Computed values

rhombohedral Ge3Bi2Se6 (No. 160) | OFR2 | DOS near E_F (about ±0.4 eV) 0.187 states/eV per atom